Computed values

orthorhombic K2Zn3S4 (space group Ibam, no. 72)
functional: r²SCAN+rVV10
magnetic moment per atom: 0.00 Bohr magnetons per atom

monoclinic NiSnP (space group P21/c, no. 14)
functional: r2SCAN meta-GGA
magnetic moment per atom: 0.00 Bohr magnetons per atom

hexagonal LaHg2 (space group P6/mmm, no. 191)
functional: r²SCAN+D4
magnetic moment per atom: 0.08 Bohr magnetons per atom

tetragonal Pd3CuZn4 (space group P4/mmm, no. 123)
functional: r2SCAN meta-GGA
magnetic moment per atom: 0.00 Bohr magnetons per atom

orthorhombic Ir3Si (space group Cmcm, no. 63)
functional: r2SCAN meta-GGA
magnetic moment per atom: 0.00 Bohr magnetons per atom

monoclinic WIn31Sn16S16 (space group P2, no. 3)
functional: r²SCAN+rVV10
remark: the magnetic order is undecided
magnetic moment per atom: 0.05 Bohr magnetons per atom

tetragonal MgV2O4 (space group I41/amd, no. 141)
functional: r2SCAN meta-GGA
magnetic moment per atom: 0.00 Bohr magnetons per atom

clinopyroxene MgFeSi2O6 (space group C2/c, no. 15)
functional: r2SCAN meta-GGA
remark: the magnetic order is undecided
magnetic moment per atom: 0.40 Bohr magnetons per atom

monoclinic Ca2GaPbN (space group P21/m, no. 11)
functional: r²SCANh
magnetic moment per atom: 0.00 Bohr magnetons per atom

trigonal HoAl2Si2 (space group P-3m1, no. 164)
functional: r2SCAN meta-GGA
remark: 4f moments left out
magnetic moment per atom: 0.00 Bohr magnetons per atom

monoclinic AgCuCdSiSe4 (space group Pc, no. 7)
functional: r2SCAN meta-GGA
magnetic moment per atom: 0.00 Bohr magnetons per atom

triclinic HgZn8Fe3(PO4)8 (space group P-1, no. 2)
functional: r²SCAN+U
remark: the magnetic order is undecided
magnetic moment per atom: 0.23 Bohr magnetons per atom

cubic PdSnSe (space group P213, no. 198)
functional: r²SCAN+rVV10
magnetic moment per atom: 0.00 Bohr magnetons per atom

rhombohedral Mg3Pd3Zn2 (space group R3m, no. 160)
functional: r2SCAN meta-GGA
magnetic moment per atom: 0.00 Bohr magnetons per atom

Zn4ThTi5O16 (space group Cm)
functional: r²SCANh
magnetic moment per atom: 0.00 Bohr magnetons per atom

HgZn4Se5 (space group I-4)
functional: r²SCAN+rVV10
magnetic moment per atom: 0.00 Bohr magnetons per atom

cubic AcNi2 (space group Fd-3m, no. 227)
functional: r2SCAN meta-GGA
magnetic moment per atom: 0.00 Bohr magnetons per atom

tetragonal UFeIr2 (space group P4/mmm, no. 123)
functional: r2SCAN meta-GGA
magnetic moment per atom: 0.38 Bohr magnetons per atom

orthorhombic Y2CuSi3 (space group Fmmm, no. 69)
functional: r2SCAN meta-GGA
magnetic moment per atom: 0.00 Bohr magnetons per atom

trigonal LiLa12Ag3Ge4S28 (space group P3, no. 143)
functional: r²SCANh
magnetic moment per atom: 0.00 Bohr magnetons per atom

hexagonal PbSc3N2 (space group P63/mmc, no. 194)
functional: r2SCAN meta-GGA
magnetic moment per atom: 0.00 Bohr magnetons per atom

orthorhombic CuZnGaSe3 (space group C2221, no. 20)
functional: r²SCAN+rVV10
magnetic moment per atom: 0.00 Bohr magnetons per atom

monoclinic Rb3ReN3 (space group P21/c, no. 14)
functional: r2SCAN meta-GGA
magnetic moment per atom: 0.00 Bohr magnetons per atom

triclinic Sr16Sc7CrW8O48 (space group P-1, no. 2)
functional: r²SCAN+U
remark: the magnetic order is undecided
magnetic moment per atom: 0.06 Bohr magnetons per atom